r2SCAN gives CaAg2S2 (I41/amd) a formation enthalpy of -1.0 eV atom⁻¹.
PBEsol gives CoCuEuP2 (I-4m2) a formation enthalpy of -0.8 eV atom⁻¹.
r²SCAN+rVV10 gives Sn3TeSe5 (R3) (ε_biax = +1.5% in the (0001) plane, all other strains zero) a calculated Eg of 0.6 eV.
MACE-MPA-0 (machine-learned potential) predicts that Lu4SiGe3S4 (I-42m) has a modulus of rigidity (Hill average) of 59.39 GPa, an aggregate Young's modulus Y (VRH) of 148.4 GPa, a maximum phonon frequency at Γ (simulation cell) of 278.8 cm^-1, a LuGeS–LuSiS mixing energy (P4/nmm endmembers as reference) of 0.077 meV atom⁻¹, a VRH Poisson's ratio of 0.249 and a polycrystalline longitudinal elastic wave velocity vl of 4.786 km/s.
HSE06 gives PbCdCu2S2Se2 (Fmm2) (lattice fixed to that of Cu2CdVS2Se2) (remark: doubtful) a calculated Eg of 0.3 eV.
r²SCAN+rVV10 predicts that Hf2PdN (R3m) has a formation enthalpy of -1.3 eV atom⁻¹.
r2SCAN predicts that InSc2N3 (I4/mmm) (at 5 gigapascals) has a wavenumber of the lowest-lying optical phonon at the Brillouin zone centre (negative if imaginary) of 142.7 cm^-1, an isotropic average of the lattice thermal conductivity tensor at 300 K of 22.32 W/m·K, a lattice thermal conductivity perpendicular to the c axis at 300 K of 25.57 W/m·K and a Tr(κL)/3 at 300 K with zero isotopic mass variance of 22.35 W/m·K.
WC gives Ti2CS (R3m) (lattice fixed to that of Hf2CS) an average vF of 2.713 10⁵ m/s.
PBEsol gives Tl2PdCl3Br (Amm2) (+0.8% uniaxial strain along [001]) an E_strain of 0.107 meV atom⁻¹ and a uniaxial stress (+ tensile, − compressive) of 0.142 GPa.
PBEsol predicts that fluorite-type In2Au (-1.6% [111] uniaxial strain) has an electronic density of states near the Fermi level (within about 0.2 eV) of 0.343 states/eV per atom, an average vF of 11.54 10⁵ m/s, an E_strain of 0.857 meV atom⁻¹ and a uniaxial stress (+ tensile, − compressive) of -1.006 GPa.
r²SCAN0 predicts that ZrInAgSe3 (P21/m) has a calculated minimum vertical band gap of 1.915 eV.
r2SCAN predicts that Hg2Cd5S6Se (Imm2) has a calculated minimum vertical band gap of 0.671 eV.
r2SCAN predicts that GaAl6N4As3 (R3m) has a volume per atom of 15 A^3/atom.
r2SCAN predicts that HfZrVN2 (R3m) has an out-of-plane (c-axis) ρλ product of 8.874 10⁻¹⁶ Ω m².
r²SCAN+D3(BJ) gives Y2La2O4TeSe (Amm2) an average high-frequency dielectric constant of 5.935 and a directionally averaged long-wavelength refractive index of 2.436.
PET-OMat-S (machine-learned potential) predicts that B5N4P (I-4) (+2.4% uniaxial strain along [001]) has a volume per atom of 7 A^3/atom.